| Formula | Symmetry | Method | Remark | Formation energy [eV per atom] |
|---|---|---|---|---|
| TiTaNbIr9 | P4mm, #99 | PBE | - | -0.7 |
| WReSe4 | P-6m2, #187 | PBE | doubtful: it includes the strain energy of another functional's geometry | -0.3 |